Simulation summary

PtBiSb in P213 was studied in r2SCAN+rVV10, where its K0 equals 109 GPa.
Y3VO6 in R-3, rhombohedral was studied in r2SCAN+U, where its K0 equals 159 GPa.
Within DFT (r2SCAN), Re3Ru2OsB9 in P-62m, hexagonal is found to have a K0 of 344 GPa.
Within r2SCAN+U, MgFeSi(PO4)3 in R3c, rhombohedral is found to have a K0 of 155 GPa.
Within DFT (r2SCAN), GdYH2O2 in I-42d, tetragonal is found to have a K0 of 130 GPa.
Within r2SCAN+U, Ba2CuO3 in Cmcm, orthorhombic is found to have a K0 of 88 GPa.
YCu2 in Imma, orthorhombic was studied in DFT (PBEsol), where its K0 equals 93 GPa.
Within r2SCAN+rVV10, AgCd2InS4 in Cm, monoclinic is found to have a K0 of 59 GPa.
Within DFT (r2SCAN), K3HTe in Pm-3m, cubic is found to have a K0 of 17 GPa.
Within DFT (r2SCAN), Fe3Ag3Au2 in P4/mmm, tetragonal is found to have a K0 of 131 GPa.
V4Re3Os in Im-3m, cubic was studied in DFT (PBEsol), where its K0 equals 312 GPa.
CsAlSn4Ge in I-4m2, tetragonal was studied in DFT (r2SCAN), where its K0 equals 37 GPa.
LaZn2PN4 in I-42m, tetragonal was studied in DFT (r2SCAN), where its K0 equals 165 GPa.
LaMg11Zn in C2/m was studied in DFT (r2SCAN), where its K0 equals 42 GPa.
In6HfS8 in Fm-3m, cubic was studied in r2SCAN+rVV10, where its K0 equals 56 GPa.
Mg15NiO16 in P4/mmm was studied in r2SCAN+U, where its K0 equals 169 GPa.